Simulation summary

Calculations on Al2SiC (#166) with r²SCAN yield a volume of 12.6 Å³ per atom.
With r²SCAN, we obtain for Ni3PtN (#221) a volume of 10.7 Å³ per atom.
Calculations on a H interstitial in MgSc7In8Te16 (#12) with r²SCAN yield a binding energy of one added H atom of -1.21 eV, a volume that one added H atom takes up of -9.4 Å³ and a change of the cell's net moment with one H atom added of 0.00 μB.
Calculations on KSr2Ir6Ge2Si2As2 (#139) with r²SCAN yield a volume of 19.6 Å³ per atom.
With GGA-PBEsol, we obtain for CsBi6Hf15N12 (#162) a shear modulus of 28 GPa and a Young's modulus of 74 GPa.
With r²SCAN, we obtain for Ti2NbOs2Au2 (#139) a formation energy of -0.41 eV per atom.
With r²SCAN, we obtain for Li2CaMgAl2N4 (P21) a net magnetic moment of 0.00 μB per atom.
With GGA-PBEsol, we obtain for TiNbAl(105) (#107) a surface energy of 2.02 J/m².
With r²SCAN, we obtain for ZnWN2 (#186) (temperature: 300) (remark: without scattering by electrons) a lattice thermal conductivity in its best direction at 300 K by the Boltzmann equation in r2SCAN of 31.84 W/(m K), a mean lattice thermal conductivity with one isotope of each element at 300 K by the Boltzmann equation in r2SCAN of 26.28 W/(m K), a lattice thermal conductivity along a at 300 K by the Boltzmann equation in r2SCAN of 31.84 W/(m K), a lattice thermal conductivity along b at 300 K by the Boltzmann equation in r2SCAN of 31.84 W/(m K) and a lattice thermal conductivity along c at 300 K by the Boltzmann equation in r2SCAN of 12.08 W/(m K).
Calculations on MgPdBi(10-11) (#194) (alternative slab cut) with r2SCAN+rVV10 (remark: perhaps lowered by a distortion) yield a surface energy of 0.69 J/m².
Calculations on Ca3MgGa8O16 (#6) with r²SCAN yield a formation energy of -2.40 eV per atom.
Calculations on BaSiN2 (#64) with r²SCAN yield a net magnetic moment of 0.00 μB per atom.
With the study of adsorption in HSE06 (starting from r2SCAN's structures), we obtain for the (10-10) surface of HP-Bi2O3 (P31c) (slab: large) an adsorption energy of OH by HSE06 of 1.59 eV.
Calculations on Lu21In6HfN28 (R-3) with r²SCAN yield a density of 11.18 g/cm³, a cohesive energy of 5.99 eV/atom and a states at Fermi level of 0.07 per eV per atom.
Calculations on BaThO3 (#62) with r2SCAN+U yield a shear modulus of 52 GPa and a Young's modulus of 136 GPa.
With r2SCAN+U, we obtain for Mg10VO12 (#5) a density of 3.67 g/cm³ and an energy above competing phases of 40 meV/atom.
Calculations on NiGe (#194) with r²SCAN yield a computed band gap of 0.00 eV.
Calculations on Sr2PbHfSi2O10 (#2) with HSE yield a computed band gap of 4.09 eV.
With r²SCAN, we obtain for WO3 (#161) a bulk modulus of 40 GPa. Experiment gives WO3 (P21/c) a bulk modulus of 27 GPa.
With the study of a defect (r2SCAN+rVV10, against HSE06's band edges), we obtain for substitutional Cd on the In site in In2Ga7Te9 (#12) a defect's formation energy in mid-gap, under the growth that favours it of 0.42 eV.
Calculations on Mg2CdSe3(10-12) (#164) with r²SCAN yield an ionization potential of 5.39 eV.
Calculations on Ru2TiGe (#225) with r²SCAN yield a density of 9.73 g/cm³, an energy above competing phases of -208 meV/atom and a cohesive energy of 6.05 eV/atom.
Calculations on Ga10Si2O19 (#36) with r²SCAN yield a volume of 11.8 Å³ per atom.
Calculations on Lu2HfS5 (C2/m) with r2SCAN+D4 yield a volume of 24.0 Å³ per atom.
Calculations on substitutional Mg on the Sc site in AgScCl4 (#65) with the study of a defect (r2SCAN, along one configuration coordinate) yield a room-temperature width of the acceptor's emission band of 0.43 eV and a defect's Huang-Rhys factor of 17.1.
Calculations on CaMnSiO5 (#15) with B3LYP yield a net magnetic moment of 0.00 μB per atom.
With RPBE, we obtain for GeIr4Te7(10-11) (#146) (slab: large) an adsorption energy of H by RPBE of -0.65 eV, an adsorption energy of O by RPBE of 1.43 eV and an adsorption energy of H less that of O by RPBE of -2.08 eV.
With r2SCAN+rVV10, we obtain for ordered CsSn0.5Ge0.5S2 (#2) a formation energy of -0.94 eV per atom.
With r2SCAN+rVV10, we obtain for CoS2 (#137) a net magnetic moment of 0.00 μB per atom. In the lab, CoS2 (pyrite, Pa-3) shows a saturation moment per atom of 0.28 μB.
With r2SCAN+rVV10, we obtain for CsNbSe2 (P-6m2) a net magnetic moment of 0.00 μB per atom.
Calculations on Rb17Na6InAl8F48 (Fm-3m) with r²SCAN yield a shear modulus of 23 GPa and a Young's modulus of 60 GPa.
Calculations on Ba2Mg4Ir3 (I4/mmm) with r2SCAN+rVV10 yield a net magnetic moment of 0.00 μB per atom.